DFT results

With DFT (r2SCAN), we obtain for TlSeCN (space group No. 129) an electronic dielectric constant of 4.81. Calculations on Ba2Au4H (space group No. 187) with phonons alone in r2SCAN, at 300 K yield an electron mean free path at 300 K of 10.3 nm. With r2SCAN+rVV10, we obtain for double perovskite Ba2CaTeO6 a pressure coefficient of the mean refractive index of 1.32 10⁻³ per GPa, a maximum stress-optic coefficient of 0.5 per TPa, a maximum acousto-optic figure of merit M2 for longitudinal waves of 0.12 10⁻¹⁵ s³/kg and a maximum n⁷p²/(ρv) for Brillouin scattering of 8.4 10⁻⁹ m² s/kg. Calculations on NbCO4 (space group No. 65) with r2SCAN, of the electrons alone yield a birefringence magnitude of 0.241 and a refractive index n of 1.967. With linear response in PBEsol, we obtain for CoAlSi (space group No. 216) an electron-phonon coupling constant of 0.62. Calculations on Ce2N2S (space group No. 164) with DFT (r2SCAN) yield an E_f of -2.0 eV per atom. With r2SCAN+rVV10 with independent particles and HSE06's gap, at 589 nm, we obtain for tetragonal SnF2 a Δn at 589 nm (for hν < direct Eg) of 0.031 and a n at 589 nm (for ħω < direct Eg) of 1.90. Calculations on Ba2NiTiO6 (space group R-3m) with r2SCAN+rVV10 yield a calculated density of 6.28 g cm⁻³ and an atomisation energy per atom of 5.84 eV per atom.